Simulation summary

formula  space group  method  R(450 nm) [%]  R(550 nm) [%]  R(633 nm) [%]  R(650 nm) [%]
La3Cu8Zn  P3m1  r²SCAN  55  61  64  64
Sr2ZnGa3  Cm  r²SCAN  57  59  52  53
Sr2PdGa5  Cmcm  r²SCAN  57  60  58  59
Ca4RhCuZn2  P-6m2  r2SCAN+rVV10  51  61  65  66
CaNi2Cu4  I4/mmm  r²SCAN  55  58  58  58
ZrPtGa  P-62m  r²SCAN  49  58  53  52
MoNiRh  Imm2  r²SCAN  65  64  65  66
La3Ir2Si2  Cmcm  r²SCAN  46  45  46  46
Sc6Ni5Ru  Cmmm  r²SCAN  39  33  41  44
TiRh2Pd  P4/mmm  r²SCAN  69  65  65  66
PdAu6Sn  P-6m2  r²SCAN  57  68  70  70
Pd3Se4  Fd-3m  r²SCAN  55  60  61  60
Ni2Cu  I4/mmm  r²SCAN  62  66  70  71
La4AuGaO  Cmcm  r²SCAN  52  50  54  54
MnPdAu2  I-4m2  r²SCAN  49  52  53  53
SrScPt2  R-3m  r²SCAN  50  53  49  49
SrMg2Cu4  I4/mcm  r²SCAN  58  61  71  73
CaMg6Ga  Amm2  r²SCAN  81  84  84  84
HfMoGa  Imma  r²SCAN  56  55  57  57
Ag5Zn2Al  Pbam  r²SCAN  71  71  72  73
Ag2CuSb  P4/mmm  r²SCAN  59  54  50  49
Fe4Al3Si  P4/mmm  r²SCAN  45  47  48  48
Pt3Ge  Imma  r²SCAN  58  61  60  60
Ca3Pd3Ag  Cmcm  r²SCAN  43  53  54  54
V3Fe5  Cmmm  r²SCAN  53  52  51  51
Sc2Co3Pd  P63/mmc  r²SCAN  54  57  60  60
AgNb2S4  P3m1  r2SCAN+rVV10  40  33  32  32
Hf2MoAl  P4/mmm  r²SCAN  54  50  48  49
ZrCo2Zn  Fm-3m  r²SCAN  55  50  53  54
Pd3PtIn4  R-3m  r²SCAN  43  43  47  54
La2AgAuGe2  P3m1  r²SCAN  47  46  54  56
MgHfPt2  Fm-3m  r²SCAN  28  49  75  77